Relaxed structures from a DFT study of Be on Si's site at the Frank partial of interstitial type in Si (Fd-3m)

They can include metastable forms and reference structures, such as a clean host or a free molecule. Learned potentials proposed many of the starting structures, and made any amorphous part.

The defect in the dipole's cell (BeSi623, charge -1, net moment 1 μB), relaxed in r2SCAN:
624
Lattice="20.0514 -20.3168 -0.0005 20.2121 20.3168 -0.0013 0 0 15.3992" pbc="T T T"
Si 25.35 -12.399 0.016
Si 25.369 -10.057 0.05
Si 18.641 -9.76 0.018
Si 14.109 -9.153 0.005
Si 20.892 -9.013 0.035
Si 14.138 -6.761 0.043
Si 25.569 6.783 0.037
Si 18.804 9.018 0.035
Si 25.591 9.176 0.001
Si 21.054 9.768 0.014
Si 14.333 12.397 0.02
Si 27.654 -9.532 0.09
Si 27.656 -7.154 0.1
Si 20.924 -6.662 0.07
Si 29.921 -6.58 0.105
Si 23.203 -5.975 0.087
Si 16.372 -5.892 0.064
Si 23.26 -3.6 0.121
Si 16.394 -3.512 0.113
Si 25.544 -2.888 0.146
Si 11.808 -2.805 0.118
Si 18.673 -2.736 0.119
Si 21.051 2.747 0.117
Si 27.871 2.807 0.086
Si 23.329 3.524 0.106
Si 16.46 3.603 0.131
Si 23.338 5.906 0.059
Si 16.501 5.979 0.093
Si 9.776 6.556 0.125
Si 18.781 6.667 0.071
Si 12.041 7.137 0.111
Si 12.038 9.518 0.093
Si 14.322 10.052 0.054
Si 29.928 -4.196 0.158
Si 25.503 -0.462 0.196
Si 18.733 -0.364 0.184
Si 21.013 0.375 0.18
Si 14.172 2.895 0.161
Si 9.756 4.16 0.172
Si 14.185 0.476 0.274
Si 11.922 -0.293 0.424
Si 27.727 0.314 0.435
Si 8.294 -1.338 1.473
Si 31.167 1.283 1.543
Si 6.005 -1.137 1.601
Si 33.6 -1.122 1.745
Si 5.944 1.125 1.658
Si 33.501 1.134 1.688
Si 3.832 1.953 1.745
Si 37.781 1.978 1.748
Si 22.071 18.347 1.738
Si 19.719 -19.149 1.761
Si 17.542 -15.995 1.846
Si 6.393 -4.767 1.841
Si 8.512 -3.632 1.841
Si 35.741 -1.936 1.788
Si 31.139 3.625 1.841
Si 33.267 4.775 1.847
Si 22.129 16.005 1.838
Si 19.921 19.157 1.763
Si 24.109 -16.064 1.872
Si 19.74 -15.204 1.861
Si 26.437 -13.256 1.94
Si 13.055 -13.208 1.873
Si 19.743 -12.872 1.9
Si 15.242 -12.23 1.893
Si 21.98 -12.145 1.918
Si 15.263 -9.869 1.927
Si 10.806 -9.561 1.893
Si 17.495 -9.015 1.946
Si 10.866 -7.186 1.888
Si 33.318 -4.736 1.897
Si 35.609 -4.247 1.876
Si 6.355 4.736 1.897
Si 28.835 7.22 1.886
Si 22.204 9.029 1.942
Si 28.894 9.594 1.89
Si 24.433 9.886 1.922
Si 17.707 12.152 1.919
Si 24.441 12.245 1.886
Si 19.942 12.882 1.897
Si 26.626 13.223 1.867
Si 13.243 13.254 1.945
Si 19.933 15.214 1.858
Si 28.738 -10.448 2.02
Si 22.009 -9.809 1.956
Si 24.287 -9.182 1.976
Si 30.994 -7.504 2.026
Si 24.322 -6.817 2.004
Si 17.523 -6.652 1.984
Si 26.604 -6.198 2.022
Si 12.982 -6.018 1.97
Si 19.788 -5.88 1.999
Si 26.702 -3.792 2.037
Si 12.979 -3.585 2.033
Si 19.83 -3.516 2.038
Si 22.123 -2.79 2.049
Si 15.239 -2.729 2.044
Si 24.496 2.74 2.036
Si 19.896 3.527 2.038
Si 26.749 3.606 2.018
Si 19.925 5.891 1.999
Si 26.728 6.04 1.966
Si 13.109 6.205 2.04
Si 22.188 6.666 1.979
Si 15.391 6.824 2.014
Si 8.69 7.49 2.034
Si 15.412 9.188 1.981
Si 17.688 9.816 1.957
Si 10.953 10.435 2.021
Si 28.983 -3.07 2.067
Si 22.172 -0.416 2.113
Si 24.457 0.34 2.138
Si 17.588 0.424 2.115
Si 17.607 2.799 2.058
Si 10.792 3.154 2.132
Si 13.073 3.798 2.076
Be 28.763 -0.763 2.158
Si 15.319 -0.335 2.172
Si 10.878 0.717 2.425
Si 8.823 -0.067 3.335
Si 5.025 -1.927 3.548
Si 30.634 0.105 3.522
Si 7.146 1.595 3.577
Si 34.602 1.942 3.568
Si 20.739 -18.345 3.688
Si 32.374 -1.59 3.672
Si 2.868 -1.161 3.653
Si 36.809 -1.144 3.679
Si 2.827 1.153 3.668
Si 36.763 1.171 3.656
Si 18.9 18.354 3.688
Si 20.818 -16.002 3.78
Si 23.037 -15.266 3.799
Si 16.445 -15.225 3.774
Si 23.07 -12.952 3.84
Si 16.415 -12.901 3.812
Si 18.632 -12.096 3.828
Si 11.955 -10.214 3.82
Si 9.716 -6.534 3.803
Si 5.186 -4.217 3.757
Si 9.738 -4.146 3.789
Si 32.234 -3.9 3.833
Si 7.44 3.879 3.819
Si 29.976 4.211 3.8
Si 34.483 4.236 3.761
Si 29.99 6.588 3.806
Si 32.116 7.742 3.803
Si 25.591 9.177 3.85
Si 27.748 10.251 3.816
Si 21.057 12.11 3.825
Si 27.798 12.614 3.796
Si 23.271 12.918 3.807
Si 16.613 12.956 3.84
Si 23.229 15.241 3.768
Si 16.636 15.271 3.8
Si 18.852 16.01 3.778
Si 25.351 -12.397 3.866
Si 25.37 -10.054 3.9
Si 18.646 -9.753 3.866
Si 27.655 -9.527 3.941
Si 14.112 -9.149 3.855
Si 20.899 -9.005 3.884
Si 27.654 -7.146 3.948
Si 14.14 -6.758 3.891
Si 20.937 -6.652 3.919
Si 23.222 -5.965 3.933
Si 16.375 -5.89 3.913
Si 23.335 3.525 3.948
Si 23.341 5.907 3.906
Si 16.5 5.979 3.942
Si 18.78 6.668 3.92
Si 25.571 6.785 3.885
Si 18.804 9.019 3.884
Si 12.037 9.519 3.944
Si 21.054 9.768 3.863
Si 14.321 10.053 3.903
Si 14.334 12.397 3.869
Si 29.914 -6.562 3.964
Si 29.919 -4.168 3.967
Si 23.289 -3.586 3.962
Si 16.396 -3.511 3.961
Si 25.601 -2.905 3.965
Si 11.807 -2.805 3.968
Si 18.677 -2.735 3.966
Si 25.75 -0.491 4.008
Si 18.737 -0.364 4.029
Si 21.021 0.374 4.021
Si 21.057 2.747 3.963
Si 14.171 2.895 4.01
Si 27.945 2.875 3.968
Si 16.459 3.604 3.98
Si 9.755 4.161 4.022
Si 9.775 6.557 3.975
Si 12.04 7.138 3.962
Si 14.184 0.476 4.124
Si 28.147 0.387 4.229
Si 11.92 -0.292 4.274
Si 8.292 -1.337 5.324
Si 31.408 1.402 5.396
Si 6.003 -1.136 5.45
Si 33.686 -1.118 5.536
Si 5.941 1.125 5.507
Si 33.684 1.145 5.494
Si 19.719 -19.147 5.606
Si 35.804 -1.949 5.598
Si 3.829 1.953 5.593
Si 37.781 1.981 5.591
Si 22.069 18.349 5.586
Si 19.919 19.158 5.607
Si 24.108 -16.064 5.721
Si 17.542 -15.993 5.693
Si 19.74 -15.204 5.709
Si 13.072 -13.187 5.726
Si 19.743 -12.871 5.749
Si 15.256 -12.218 5.743
Si 10.807 -9.56 5.744
Si 10.866 -7.185 5.738
Si 6.393 -4.767 5.691
Si 35.62 -4.252 5.725
Si 8.511 -3.632 5.691
Si 31.186 3.695 5.712
Si 6.355 4.736 5.747
Si 33.305 4.805 5.704
Si 28.837 7.226 5.742
Si 28.894 9.599 5.742
Si 24.441 12.245 5.736
Si 19.942 12.882 5.746
Si 26.625 13.224 5.716
Si 19.934 15.214 5.706
Si 22.129 16.007 5.686
Si 26.437 -13.255 5.79
Si 21.981 -12.145 5.768
Si 15.269 -9.86 5.777
Si 22.009 -9.809 5.806
Si 24.286 -9.183 5.827
Si 17.5 -9.009 5.795
Si 17.527 -6.647 5.832
Si 12.982 -6.018 5.819
Si 19.793 -5.876 5.846
Si 33.327 -4.741 5.758
Si 19.925 5.891 5.846
Si 26.729 6.052 5.816
Si 22.188 6.665 5.826
Si 22.204 9.029 5.79
Si 15.412 9.188 5.83
Si 17.688 9.817 5.806
Si 24.433 9.887 5.771
Si 17.707 12.153 5.768
Si 13.249 13.251 5.796
Si 28.738 -10.445 5.87
Si 30.996 -7.497 5.875
Si 24.316 -6.819 5.858
Si 26.598 -6.205 5.88
Si 26.65 -3.797 5.91
Si 12.979 -3.585 5.882
Si 19.839 -3.511 5.882
Si 22.137 -2.788 5.889
Si 15.239 -2.729 5.892
Si 22.223 -0.414 5.916
Si 24.54 0.343 5.93
Si 24.505 2.743 5.87
Si 17.608 2.799 5.905
Si 19.898 3.527 5.882
Si 26.747 3.62 5.877
Si 13.072 3.798 5.926
Si 13.109 6.205 5.89
Si 15.39 6.824 5.863
Si 8.691 7.492 5.884
Si 10.954 10.44 5.871
Si 28.927 -3.152 5.955
Si 15.319 -0.336 6.019
Si 17.589 0.423 5.958
Si 10.791 3.154 5.982
Si 28.861 -0.707 6.305
Si 10.874 0.717 6.276
Si 8.817 -0.067 7.187
Si 30.882 0.087 7.241
Si 5.023 -1.927 7.398
Si 7.138 1.595 7.429
Si 34.646 1.948 7.44
Si 20.737 -18.345 7.538
Si 32.542 -1.584 7.486
Si 2.865 -1.16 7.502
Si 36.813 -1.145 7.523
Si 2.825 1.153 7.518
Si 36.796 1.171 7.517
Si 18.904 18.354 7.536
Si 20.817 -16.002 7.63
Si 23.036 -15.266 7.649
Si 16.456 -15.222 7.628
Si 5.185 -4.216 7.606
Si 9.736 -4.145 7.639
Si 34.5 4.24 7.62
Si 27.796 12.616 7.647
Si 23.228 15.242 7.617
Si 18.857 16.01 7.628
Si 23.071 -12.952 7.69
Si 16.42 -12.899 7.665
Si 25.352 -12.396 7.716
Si 18.635 -12.096 7.679
Si 11.954 -10.218 7.67
Si 18.646 -9.754 7.717
Si 14.112 -9.15 7.705
Si 20.896 -9.009 7.734
Si 14.14 -6.759 7.74
Si 9.715 -6.533 7.653
Si 32.249 -3.875 7.678
Si 7.439 3.878 7.669
Si 29.955 4.188 7.654
Si 29.982 6.574 7.66
Si 25.568 6.787 7.736
Si 32.112 7.736 7.654
Si 18.804 9.019 7.732
Si 25.589 9.179 7.7
Si 21.053 9.769 7.711
Si 27.746 10.253 7.668
Si 21.057 12.111 7.674
Si 14.336 12.394 7.72
Si 23.27 12.92 7.656
Si 16.615 12.955 7.691
Si 16.642 15.27 7.652
Si 25.371 -10.052 7.75
Si 27.657 -9.525 7.792
Si 27.657 -7.143 7.804
Si 20.928 -6.657 7.77
Si 29.92 -6.56 7.817
Si 23.208 -5.972 7.786
Si 16.376 -5.89 7.761
Si 23.261 -3.596 7.82
Si 16.398 -3.51 7.808
Si 25.548 -2.89 7.841
Si 11.807 -2.806 7.817
Si 18.68 -2.734 7.81
Si 21.045 0.374 7.842
Si 21.057 2.746 7.807
Si 27.9 2.832 7.817
Si 23.334 3.52 7.791
Si 16.459 3.603 7.827
Si 23.34 5.904 7.751
Si 16.5 5.979 7.79
Si 9.774 6.557 7.825
Si 18.78 6.667 7.768
Si 12.04 7.139 7.811
Si 12.038 9.52 7.793
Si 14.323 10.051 7.754
Si 29.937 -4.162 7.859
Si 25.55 -0.467 7.945
Si 18.753 -0.363 7.861
Si 14.171 2.894 7.858
Si 9.754 4.16 7.872
Si 14.182 0.475 7.97
Si 11.92 -0.294 8.122
Si 27.797 0.314 8.129
Si 8.286 -1.337 9.175
Si 31.391 1.363 9.215
Si 5.996 -1.136 9.304
Si 33.674 1.153 9.344
Si 33.738 -1.108 9.41
Si 5.934 1.125 9.36
Si 3.819 1.951 9.45
Si 22.069 18.348 9.438
Si 19.73 -19.148 9.465
Si 17.547 -15.993 9.548
Si 6.391 -4.765 9.542
Si 8.51 -3.631 9.541
Si 35.841 -1.948 9.463
Si 37.796 1.981 9.455
Si 22.131 16.006 9.537
Si 19.919 19.157 9.46
Si 24.106 -16.066 9.572
Si 19.743 -15.204 9.561
Si 26.436 -13.256 9.64
Si 13.068 -13.196 9.576
Si 19.744 -12.872 9.6
Si 15.253 -12.223 9.593
Si 21.981 -12.146 9.618
Si 15.266 -9.864 9.627
Si 10.806 -9.562 9.594
Si 17.497 -9.014 9.645
Si 10.865 -7.187 9.588
Si 33.33 -4.736 9.603
Si 35.624 -4.249 9.575
Si 31.18 3.662 9.552
Si 6.353 4.736 9.597
Si 33.295 4.794 9.552
Si 28.831 7.221 9.593
Si 22.203 9.029 9.638
Si 28.891 9.596 9.593
Si 24.431 9.89 9.621
Si 17.709 12.152 9.618
Si 24.439 12.248 9.586
Si 19.943 12.881 9.597
Si 26.624 13.225 9.567
Si 13.252 13.254 9.644
Si 19.936 15.214 9.557
Si 28.739 -10.446 9.721
Si 22.007 -9.811 9.656
Si 24.283 -9.186 9.677
Si 31 -7.497 9.729
Si 24.31 -6.823 9.709
Si 17.521 -6.651 9.683
Si 26.59 -6.207 9.731
Si 12.983 -6.019 9.669
Si 19.784 -5.881 9.698
Si 12.979 -3.586 9.731
Si 19.823 -3.517 9.735
Si 22.111 -2.79 9.746
Si 15.24 -2.73 9.74
Si 24.473 2.744 9.732
Si 19.895 3.526 9.729
Si 26.727 3.609 9.728
Si 19.924 5.891 9.694
Si 26.72 6.044 9.666
Si 13.11 6.203 9.738
Si 22.186 6.664 9.673
Si 15.392 6.822 9.713
Si 8.69 7.491 9.734
Si 15.414 9.186 9.68
Si 17.689 9.815 9.656
Si 10.954 10.44 9.721
Si 26.629 -3.799 9.763
Si 28.905 -3.154 9.821
Si 22.138 -0.414 9.797
Si 24.399 0.348 9.835
Si 17.594 0.422 9.796
Si 17.607 2.798 9.752
Si 10.793 3.153 9.831
Si 13.073 3.797 9.775
Si 15.322 -0.337 9.861
Si 28.813 -0.715 10.122
Si 10.878 0.716 10.124
Si 8.822 -0.067 11.034
Si 30.847 0.076 11.063
Si 5.015 -1.926 11.252
Si 32.522 -1.586 11.317
Si 7.143 1.595 11.275
Si 34.635 1.946 11.294
Si 20.724 -18.347 11.405
Si 2.855 -1.161 11.36
Si 36.83 -1.142 11.39
Si 2.816 1.153 11.378
Si 36.787 1.172 11.371
Si 18.915 18.354 11.397
Si 20.816 -16.004 11.483
Si 23.035 -15.268 11.5
Si 16.451 -15.225 11.478
Si 23.069 -12.953 11.541
Si 16.417 -12.902 11.515
Si 18.632 -12.098 11.529
Si 11.951 -10.223 11.521
Si 9.716 -6.534 11.503
Si 5.184 -4.215 11.458
Si 9.738 -4.145 11.488
Si 32.244 -3.878 11.522
Si 7.439 3.879 11.518
Si 29.95 4.171 11.495
Si 34.493 4.238 11.471
Si 29.98 6.561 11.506
Si 32.109 7.73 11.502
Si 25.588 9.181 11.548
Si 27.745 10.253 11.518
Si 21.056 12.11 11.526
Si 27.796 12.616 11.496
Si 23.269 12.919 11.509
Si 16.617 12.955 11.541
Si 23.227 15.242 11.469
Si 16.644 15.269 11.502
Si 18.858 16.01 11.479
Si 25.35 -12.398 11.566
Si 25.369 -10.055 11.6
Si 18.642 -9.757 11.567
Si 27.655 -9.527 11.641
Si 14.109 -9.154 11.555
Si 20.892 -9.012 11.584
Si 14.136 -6.762 11.591
Si 20.922 -6.661 11.62
Si 23.201 -5.976 11.637
Si 16.371 -5.893 11.612
Si 23.314 3.53 11.647
Si 23.332 5.91 11.604
Si 16.502 5.977 11.641
Si 18.782 6.666 11.619
Si 25.562 6.79 11.584
Si 18.805 9.018 11.584
Si 12.04 9.516 11.64
Si 21.054 9.767 11.563
Si 14.324 10.05 11.602
Si 14.339 12.394 11.568
Si 27.654 -7.145 11.654
Si 29.917 -6.562 11.668
Si 29.932 -4.164 11.715
Si 23.247 -3.6 11.671
Si 16.391 -3.514 11.66
Si 25.531 -2.893 11.694
Si 11.809 -2.806 11.667
Si 18.669 -2.738 11.665
Si 18.715 -0.366 11.722
Si 20.984 0.376 11.711
Si 21.04 2.748 11.66
Si 27.887 2.82 11.663
Si 14.173 2.894 11.708
Si 16.462 3.601 11.678
Si 9.755 4.159 11.721
Si 9.775 6.556 11.674
Si 12.041 7.136 11.659
Si 25.513 -0.471 11.79
Si 14.19 0.475 11.819
Si 11.925 -0.293 11.971
Si 27.767 0.296 11.964
Si 8.291 -1.337 13.022
Si 31.354 1.35 13.056
Si 6.003 -1.136 13.15
Si 5.943 1.125 13.208
Si 33.64 1.148 13.189
Si 19.698 -19.148 13.33
Si 35.819 -1.946 13.313
Si 33.709 -1.113 13.255
Si 3.831 1.952 13.296
Si 37.753 1.975 13.328
Si 22.059 18.35 13.299
Si 19.905 19.157 13.33
Si 24.108 -16.065 13.422
Si 17.538 -15.997 13.401
Si 19.737 -15.208 13.412
Si 13.064 -13.201 13.425
Si 15.248 -12.226 13.443
Si 10.805 -9.564 13.444
Si 10.865 -7.188 13.438
Si 6.392 -4.766 13.391
Si 33.33 -4.74 13.446
Si 35.621 -4.249 13.422
Si 8.511 -3.632 13.39
Si 31.169 3.652 13.398
Si 6.355 4.736 13.447
Si 33.286 4.787 13.402
Si 28.83 7.215 13.439
Si 28.892 9.591 13.441
Si 24.441 12.245 13.437
Si 19.941 12.882 13.448
Si 26.624 13.224 13.417
Si 19.933 15.215 13.41
Si 22.128 16.007 13.39
Si 26.437 -13.256 13.49
Si 19.74 -12.875 13.451
Si 21.977 -12.149 13.469
Si 15.264 -9.867 13.477
Si 22.004 -9.814 13.506
Si 24.28 -9.189 13.527
Si 17.494 -9.016 13.495
Si 17.519 -6.653 13.533
Si 12.982 -6.019 13.52
Si 19.782 -5.883 13.549
Si 19.924 5.891 13.548
Si 26.715 6.045 13.509
Si 22.186 6.665 13.53
Si 22.204 9.028 13.492
Si 15.413 9.187 13.53
Si 17.689 9.816 13.507
Si 24.432 9.886 13.472
Si 17.706 12.153 13.471
Si 13.251 13.251 13.49
Si 28.739 -10.449 13.569
Si 31.002 -7.509 13.572
Si 24.306 -6.827 13.558
Si 26.586 -6.211 13.581
Si 26.623 -3.805 13.61
Si 12.979 -3.586 13.582
Si 19.82 -3.52 13.587
Si 22.107 -2.792 13.6
Si 15.239 -2.73 13.594
Si 22.115 -0.415 13.64
Si 24.464 2.744 13.575
Si 17.606 2.798 13.608
Si 19.894 3.527 13.587
Si 26.714 3.616 13.568
Si 13.074 3.797 13.625
Si 13.11 6.204 13.588
Si 15.392 6.823 13.563
Si 8.691 7.49 13.583
Si 10.956 10.432 13.567
Si 28.897 -3.159 13.674
Si 15.318 -0.336 13.721
Si 24.365 0.348 13.672
Si 17.587 0.423 13.664
Si 10.793 3.153 13.681
Si 28.757 -0.718 13.973
Si 10.88 0.716 13.973
Si 8.824 -0.068 14.883
Si 30.795 0.05 14.896
Si 5.026 -1.928 15.098
Si 7.146 1.594 15.126
Si 20.74 -18.345 15.243
Si 32.486 -1.596 15.162
Si 2.869 -1.161 15.205
Si 2.828 1.152 15.22
Si 36.715 1.168 15.244
Si 34.537 1.923 15.182
Si 20.817 -16.003 15.332
Si 23.036 -15.267 15.349
Si 16.44 -15.232 15.329
Si 5.186 -4.217 15.307
Si 9.738 -4.146 15.338
Si 36.774 -1.146 15.261
Si 29.932 4.166 15.335
Si 34.479 4.225 15.323
Si 32.105 7.73 15.35
Si 27.798 12.614 15.345
Si 23.228 15.241 15.318
Si 18.851 16.012 15.331
Si 18.874 18.357 15.26
Si 23.069 -12.953 15.39
Si 16.41 -12.908 15.365
Si 18.627 -12.102 15.379
Si 11.952 -10.223 15.37
Si 9.716 -6.534 15.352
Si 32.234 -3.892 15.361
Si 7.441 3.879 15.368
Si 29.98 6.556 15.353
Si 27.747 10.251 15.366
Si 21.057 12.11 15.376
Si 23.271 12.918 15.358
Si 16.612 12.958 15.393
Si 16.636 15.273 15.354
